Simulation summary

formula; symmetry; theory; remark; result; observed
Cs2AuCuO2; C2/m; PBE+U+D4; -; "transverse speed of sound in a polycrystal 1.050 km/s; elastic Debye temperature 115.3 K"; -
TiO2-II; Pbcn; DFT (PBE); without LO-TO splitting; highest zone-center phonon frequency 784 cm-1; TiO2 (rutile, P42/mnm): highest zone-centre phonon = 826 cm⁻¹ (single crystal, B2g mode)